chalcopyrite MgSiN2 (I-42d)
functional: DD-RSH-CAM
computed difference between the lowest direct and fundamental band gaps (E_dir − E_g) in DD-RSH-CAM: 0.23 eV

MgNaBr3 (Pnma)
functional: DD-RSH-CAM with spin-orbit coupling
computed difference between the lowest direct and fundamental band gaps (E_dir − E_g) in DD-RSH-CAM: 0.00 eV

Be2ZnSe3 (R3m)
functional: DD-RSH-CAM with spin-orbit coupling
computed difference between the lowest direct and fundamental band gaps (E_dir − E_g) in DD-RSH-CAM: 0.64 eV

BiGeAsO6 (P312)
functional: DD-RSH-CAM with spin-orbit coupling
computed difference between the lowest direct and fundamental band gaps (E_dir − E_g) in DD-RSH-CAM: 0.04 eV

SbBO6Te (P31c)
functional: DD-RSH-CAM with spin-orbit coupling
computed difference between the lowest direct and fundamental band gaps (E_dir − E_g) in DD-RSH-CAM: 0.06 eV

magnesite (MgCO3)
functional: DD-RSH-CAM
computed difference between the lowest direct and fundamental band gaps (E_dir − E_g) in DD-RSH-CAM: 0.39 eV

Al2CuKTe4 (I-4)
functional: DD-RSH-CAM with spin-orbit coupling
computed difference between the lowest direct and fundamental band gaps (E_dir − E_g) in DD-RSH-CAM: 0.00 eV

Al4ZrCN4 (R3m)
functional: DD-RSH-CAM with spin-orbit coupling
computed difference between the lowest direct and fundamental band gaps (E_dir − E_g) in DD-RSH-CAM: 1.35 eV

MgLi2Se2 (P-3m1)
functional: DD-RSH-CAM with spin-orbit coupling
computed difference between the lowest direct and fundamental band gaps (E_dir − E_g) in DD-RSH-CAM: 0.05 eV

Au2HgO4 (I4_1/a)
functional: DD-RSH-CAM with spin-orbit coupling
computed difference between the lowest direct and fundamental band gaps (E_dir − E_g) in DD-RSH-CAM: 0.00 eV

MoCu4O5 (I-4)
functional: DD-RSH-CAM with spin-orbit coupling
computed difference between the lowest direct and fundamental band gaps (E_dir − E_g) in DD-RSH-CAM: 0.00 eV

AlN (Pbam)
functional: DD-RSH-CAM
computed difference between the lowest direct and fundamental band gaps (E_dir − E_g) in DD-RSH-CAM: 0.00 eV

Be3MgO4 (Pmn2_1)
functional: DD-RSH-CAM
computed difference between the lowest direct and fundamental band gaps (E_dir − E_g) in DD-RSH-CAM: 0.00 eV

K6MgCl8 (Fm-3m)
functional: DD-RSH-CAM
computed difference between the lowest direct and fundamental band gaps (E_dir − E_g) in DD-RSH-CAM: 0.03 eV

NbON (Pbca)
functional: DD-RSH-CAM with spin-orbit coupling
computed difference between the lowest direct and fundamental band gaps (E_dir − E_g) in DD-RSH-CAM: 0.02 eV

In2SeS (Cc)
functional: DD-RSH-CAM with spin-orbit coupling
computed difference between the lowest direct and fundamental band gaps (E_dir − E_g) in DD-RSH-CAM: 0.14 eV